DFT results

## LaMnTiPb2 (space group I-4m2)
MS-PBEl results
remark: not the ground state; doubtful
density of states within about 0.2 eV of the Fermi level: 0.775 states/eV per atom
spin polarisation near the Fermi level: -14.19 %
largest spin moment on one atom: 3.710 μB